Calculations on NbMoReWS8 (Pmm2, orthorhombic) with LDA yield a DOS within ~0.4 eV of EF of 0.350 states/eV per atom.
With PET-OMAD-S (machine-learned potential), we obtain for Sc2Y2AlN5 (R3m) (+2.25% biaxial strain in the (0001) plane) a mean atomic volume of 12 Å³ per atom.
With r2SCAN, we obtain for Se (Pm-3m) a DOS within ~0.2 eV of EF of 0.475 states/eV per atom and a ⟨vF⟩ of 16.38 10⁵ m/s.
With PBE, we obtain for HfTaCN (R3m, rhombohedral) a DOS within ~0.2 eV of EF of 0.293 states/eV per atom and a ⟨vF⟩ of 7.679 10⁵ m/s.
Calculations on LiAlO2 (lithium aluminum oxide) (C2/m, monoclinic) (in the unit cell of LiCrO2) with PBEsol yield a hole effective mass (harmonic mean over directions) of 1.592 mₑ.
With PET-OMat-S (machine-learned potential), we obtain for FeMn3Zn4 (P4/mmm, tetragonal) a bulk modulus B0 of 101 GPa.
With r2SCAN, we obtain for SrPbTi2O6 (I-42m, tetragonal) (remark: doubtful: it includes the strain energy of another functional's geometry) a formation energy from the elements of -3.0 eV per atom.
Calculations on Sr3HfTi2O9 (P-3m1, trigonal) ((0001) in-plane biaxial strain of +3%, no out-of-plane cell relaxation) with HSE06 yield a calculated minimum direct energy gap of 3.746 eV.
With PBEsol, we obtain for HfTiFe2H2 (Amm2, orthorhombic) ((001)-plane biaxial strain: +1.6%) (remark: doubtful) a net spin moment of 0.1 μB/atom.
Calculations on TiWCo4 (F-43m, cubic) with PBEsol yield a spin polarization P close to the Fermi level of -11.12 % and a maximum spin magnetic moment on a single atom of 0.312 μB.
With PBE, we obtain for Pt5Ga3 (Cmmm, orthorhombic) (external pressure of 5 GPa) a DOS within ~0.2 eV of EF of 0.339 states/eV per atom.
With PBEsol+D3, we obtain for Cd5ZnO6 (P-3m1, trigonal) ((0001)-plane biaxial strain: +3%) an elastic strain energy of 13.31 meV per atom and a mean in-plane stress (negative in compression) of 5.644 GPa.
With r2SCAN, we obtain for quartz (silica) (P3121, trigonal) a theoretical density of 2.630 g/cc, a ⟨dNN⟩ of 1.613 Å, a cell parameter a of 4.923 Å, a c-axis lattice parameter of 5.421 Å and a minimum pair distance r_min around Si sites of 1.613 Å. Measurements on it find a density of 2.7 g/cm³ (quartz, specific gravity) and a = 4.91, c = 5.41 Å (α-quartz).
With PBE, we obtain for Co2NiCu3 (P-3m1, trigonal) a formation energy from the elements of 0.1 eV per atom.
With PBEsol, we obtain for TiMoN2 (P63/mmc, hexagonal) (external pressure of 4 GPa) a dilatation ΔV/V of -1.177 %.
Calculations on CuC2N2Te2 (C2/m, monoclinic) with r2SCAN+rVV10 yield a DOS within ~0.2 eV of EF of 0.106 states/eV per atom.
Calculations on TbFe10Si2 (Immm) with PBE (remark: 4f levels left out) yield a calculated gap between occupied and unoccupied bands at the sampled k-points (may overestimate the band gap, reported as 0 below 0.1 eV) of 0.00 eV.
Calculations on LiFeP (P4/nmm, tetragonal) with TPSS yield a DOS within ~0.2 eV of EF of 0.512 states/eV per atom.
With MACE-MPA-0 (machine-learned potential), we obtain for CuAlO2 (P3m1) a shear modulus (VRH average) of 35.54 GPa, a Young's modulus (Voigt–Reuss–Hill average) of 94.31 GPa, an elastic stiffness coefficient c11 of 191.5 GPa, an elastic stiffness coefficient c12 of 94.31 GPa, an elastic stiffness coefficient c13 of 52.91 GPa and an elastic stiffness coefficient c33 of 99.54 GPa.
Calculations on GaAlNAs (P3m1, trigonal) ((0001)-plane biaxial strain: -0.8%) with RPBE yield a DOS within ~0.2 eV of EF of 0.141 states/eV per atom.
Calculations on YSc3P4 (R-3m, rhombohedral) with PBEsol yield a theoretical density of 3.785 g/cc, a ⟨dNN⟩ of 2.656 Å, a cell parameter a of 3.781 Å, a c-axis lattice parameter of 36.96 Å and an average nearest-neighbor distance at the 6-coordinate P site of 2.672 Å.
With PBE, we obtain for a freestanding sheet of Ti2S2Se a DOS within ~0.2 eV of EF of 0.795 states/eV per atom.
Calculations on ordered In0.5Al0.5Sb (P-4m2, tetragonal) (sheared by +1.5% between the [001] and [110] axes) with PET-MAD-S 1.6 (machine-learned potential) yield a lowest zone-centre optic mode frequency (negative when imaginary) of 48.69 1/cm.
Calculations on 27R-silicon carbide (ε_[1-100] = -2.4%, uniaxial) with PET-OMat-S (machine-learned potential) yield an elastic strain energy of 8.742 meV per atom and a uniaxial stress (+ tensile, − compressive) of -11.20 GPa.